Crystal; Case; Method; Remark; Result
CF/TiN(100) adsorption system with a bare substrate; molecular adsorption, coverage 0.86 nm⁻²; r2SCAN+rVV10; at best metastable, as a reacted form is lower in r2SCAN+rVV10; "shortest bond from adsorbate C to surface Ti 2.18 Å; shortest bond from adsorbate C to surface N 1.39 Å; largest change in C-F bond length on adsorption 0.151 Å"
CO on bare C54-phase TiSi2(001); molecular adsorption, coverage 0.64 nm⁻²; r2SCAN+rVV10; "the thin slab distorts; the surface is metastable, as it has a lower form"; "shortest bond from adsorbate C to surface Ti 2.19 Å; shortest bond from adsorbate O to surface Ti 1.96 Å; shortest bond from adsorbate C to surface Si 1.90 Å; largest change in C-O bond length on adsorption 0.193 Å"